Computed values

PET-OMAD-S (machine-learned potential) gives AgKCsSb (Ama2) a bulk modulus of 16 GPa.

Experiment gives SnO2 (P42/mnm) a bulk modulus of 211.73 GPa (rutile, 298 K, isothermal, Hill average from single-crystal constants, ultrasonic pulse). r²SCAN gives rutile SnO2 (P42/mnm) a bulk modulus of 208 GPa.

MACE-MPA-0 (machine-learned potential) gives TaNb3Ru2 (Amm2) a bulk modulus of 240 GPa.

GGA-PBEsol gives ZnNi₂V (P4/mmm) a bulk modulus of 197 GPa.

PET-OMat-S (machine-learned potential) predicts that IrV₇ (I4/mmm) has a bulk modulus of 203 GPa.

BEEF-vdW gives ZrWCoSi2 (I-4m2) a bulk modulus of 177 GPa.

HSE06 predicts that PbAlHf₄ (I422) has a bulk modulus of 119 GPa.

HISS predicts that LiRbTeI₆ (P312) has a bulk modulus of 9 GPa.

GGA-PBEsol predicts that LaCuAuAg (R3m) has a bulk modulus of 86 GPa.

GGA-PBEsol gives AlGa₂In₃Sb₆ (P4̄m2) a bulk modulus of 46 GPa.

GGA-PBEsol gives BaCuAgO2 (C2/c) a bulk modulus of 71 GPa.

PET-MAD-S 1.6 (machine-learned potential) gives InCu₂W (P4/mmm) a bulk modulus of 131 GPa.